Relaxed structures from a DFT study of the ligand transfer Cl* + CF3COOH → CF3COO* + HCl, which hands CF3COO to a top Ni atom (originally bonded to 5 Cl) on NiCl2(10-14)

They can include metastable forms and reference structures, such as a clean host or a free molecule. Learned potentials proposed many of the starting structures, and made any amorphous part.

A slab (C2Cl48F3HNi24O2, net moment 48 μB), relaxed in r2SCAN+rVV10 with the first 18 atoms held:
80
Lattice="12.4831 0 0 -4.6805 11.5724 0 0 0 27.5" pbc="T T F"
Cl 9.55 1.821 6
Cl 6.689 3.749 6
Cl 3.828 5.678 6
Cl 0.968 7.607 6
Cl -1.893 9.536 6
Cl 7.73 11.464 6
Cl 4.924 1.132 6.312
Cl 2.064 3.06 6.312
Cl -0.797 4.989 6.312
Cl 8.825 6.918 6.312
Cl 5.965 8.847 6.312
Cl 3.104 10.775 6.312
Ni 7.295 1.563 6.384
Ni 4.435 3.492 6.384
Ni 1.574 5.42 6.384
Ni -1.287 7.349 6.384
Ni 8.336 9.278 6.384
Ni 5.475 11.207 6.384
Ni 4.861 1.041 8.716
Cl 7.222 1.453 8.7
Ni 2.002 2.972 8.72
Cl 4.363 3.382 8.7
Ni -0.858 4.898 8.718
Cl 1.502 5.312 8.701
Ni 8.766 6.834 8.72
Cl -1.358 7.241 8.7
Ni 5.908 8.763 8.722
Cl 8.266 9.173 8.703
Ni 3.047 10.689 8.72
Cl 5.407 11.101 8.703
Cl 2.506 0.644 8.76
Cl -0.346 2.568 8.765
Cl 9.271 4.505 8.753
Cl 6.414 6.435 8.756
Cl 3.557 8.362 8.756
Cl 0.694 10.286 8.754
Ni 2.468 0.585 11.147
Cl 4.823 0.977 11.101
Cl 1.965 2.917 11.112
Ni 9.229 4.44 11.143
Cl -0.907 4.843 11.102
Ni 6.371 6.369 11.145
Cl 8.718 6.768 11.111
Ni 3.515 8.295 11.146
Cl 5.861 8.695 11.114
Ni 0.655 10.22 11.142
Cl 3.001 10.621 11.112
Cl 9.733 2.105 11.164
Ni -0.388 2.506 11.158
Cl 6.869 4.026 11.166
Cl 4.014 5.952 11.17
Cl 1.158 7.877 11.165
Cl -1.701 9.814 11.172
Cl 0.129 0.179 11.274
Ni 9.649 1.999 13.477
Ni 6.797 3.918 13.484
Ni 3.944 5.851 13.487
Ni 1.089 7.763 13.481
Ni -1.757 9.68 13.483
Cl 2.512 0.524 13.552
Cl -0.461 2.511 13.552
Cl 9.156 4.357 13.556
Cl 6.308 6.275 13.558
Cl 3.454 8.203 13.558
Cl 0.604 10.118 13.559
Ni 0.086 0.13 13.702
Cl 5.577 11.408 13.848
Cl 7.389 1.734 13.861
Cl 4.535 3.659 13.886
Cl 1.694 5.576 13.88
Cl -1.159 7.49 13.856
Cl 8.5 9.451 13.886
H 1.882 2.018 15.188
O 0.186 0.396 15.756
O 1.636 2.104 16.133
C 0.738 1.216 16.462
C 0.377 1.325 17.96
F -0.287 2.469 18.165
F 12.093 0.311 18.327
F 1.481 1.332 18.71

A slab (C2Cl48F3HNi24O2, net moment 48 μB), relaxed in r2SCAN+rVV10 with the first 18 atoms held:
80
Lattice="12.4831 0 0 -4.6805 11.5724 0 0 0 27.5" pbc="T T F"
Cl 9.55 1.821 6
Cl 6.689 3.749 6
Cl 3.828 5.678 6
Cl 0.968 7.607 6
Cl -1.893 9.536 6
Cl 7.73 11.464 6
Cl 4.924 1.132 6.312
Cl 2.064 3.06 6.312
Cl -0.797 4.989 6.312
Cl 8.825 6.918 6.312
Cl 5.965 8.847 6.312
Cl 3.104 10.775 6.312
Ni 7.295 1.563 6.384
Ni 4.435 3.492 6.384
Ni 1.574 5.42 6.384
Ni -1.287 7.349 6.384
Ni 8.336 9.278 6.384
Ni 5.475 11.207 6.384
Ni 4.861 1.043 8.72
Cl 7.224 1.455 8.7
Ni 2.003 2.971 8.729
Cl 4.362 3.383 8.702
Cl 9.273 4.504 8.749
Ni -0.856 4.897 8.72
Cl 1.502 5.311 8.702
Ni 8.766 6.833 8.717
Cl -1.357 7.239 8.701
Ni 5.907 8.762 8.717
Cl 8.265 9.172 8.702
Ni 3.046 10.689 8.716
Cl 5.406 11.1 8.702
Cl 2.508 0.648 8.769
Cl -0.346 2.569 8.768
Cl 6.414 6.433 8.753
Cl 3.555 8.36 8.751
Cl 0.695 10.289 8.75
Cl 4.829 0.976 11.106
Cl 1.959 2.912 11.125
Ni 9.228 4.446 11.135
Cl -0.906 4.837 11.109
Ni 6.369 6.369 11.14
Cl 8.719 6.767 11.107
Ni 3.511 8.293 11.139
Cl 5.86 8.693 11.107
Ni 0.65 10.221 11.14
Cl 3.001 10.619 11.105
Ni 2.47 0.578 11.167
Cl 9.723 2.108 11.155
Ni -0.39 2.504 11.166
Cl 6.868 4.028 11.167
Cl 4.011 5.954 11.164
Cl 1.156 7.879 11.162
Cl -1.7 9.808 11.157
Cl 0.118 0.181 11.253
Ni 9.639 2.027 13.463
Ni 6.79 3.935 13.483
Ni 3.938 5.846 13.48
Ni 1.08 7.771 13.478
Ni -1.77 9.7 13.472
Cl 2.475 0.489 13.553
Cl -0.5 2.459 13.576
Cl 9.158 4.37 13.552
Cl 6.307 6.287 13.554
Cl 3.455 8.205 13.554
Cl 0.605 10.127 13.551
Ni 0.089 0.105 13.662
Cl 5.514 11.345 13.721
Cl 8.46 9.41 13.807
Cl 7.404 1.749 13.885
Cl 4.544 3.663 13.874
Cl 1.687 5.586 13.868
Cl -1.169 7.511 13.865
H 5.887 10.904 15.641
O 0.283 0.253 15.701
O 6.242 10.846 16.575
C 7.423 11.379 16.622
F -3.184 11.524 18.047
C -4.509 11.472 18.061
F -0.299 1.024 18.622
F 7.584 10.435 18.799
